Calculated properties

| crystal | case | functional | remark | result |
|---|---|---|---|---|
| amorphous silicon nitride with 20 at.% incorporated H (SiN:H, simulated as Si₄₄N₆₂H₂₆) | reaction Si-N + H2O → Si-OH + H-N of one molecule with one Si-N bond, at one 1.74 Å bond picked for a low transition state, with the attacked Si bonded to 4 N, and the leaving N to 1 H and 2 Si at angles of 115° and 124° to the bond | PBE0-D3(BJ) on r2SCAN+rVV10 geometries | the same calculation in r2SCAN+rVV10 missed its lab check on reaction energies; the glass is a bond-switching model; the attacked bond doesn't fully break | reaction energy (from the free gas and the empty glass, negative if favourable) -0.92 eV |
| the gas-phase ion-pair formation e⁻ + LaEtCl2 → LaCl2⁺ + C2H5⁻ + e⁻ | - | B2GP-PLYP-D3(BJ)//ωB97X-D3(BJ) | not checked against measurements | thermochemical threshold energy at 0 K 8.95 eV |